Calculated properties

compound; symmetry; system; functional; frequency of the lowest Γ-point optical mode (negative values denote imaginary frequencies) [cm^-1]
WMo3Se8; P-6m2; -1.5% uniaxial strain parallel to [11-20]; PET-OMAD-S+D3(BJ) (machine-learned potential); 21.21
Ni3Sn; P6_3/mmc; +2.4% uniaxial strain parallel to [1-100]; DFT (r2SCAN); 96.53